We ran DFT-HSE06 on Na3AgAu2C6 [C2/m] (remark: doubtful: it includes the strain energy of another functional's geometry) and found that its formation energy referenced to the P4/mmm phases of NaAgC2 and NaAuC2 is -2.076 meV/atom.

When Ga3AlP3As [No. 160] is calculated with HISS+SOC, the computed smallest direct gap is 2.703 eV.

When PdInSn [No. 65] is calculated with r2SCAN+SOC, the E_form is -0.36 eV per atom.

We ran mTASK on CsLiSe [No. 129] and found that its CBM effective mass is 0.60 m_0.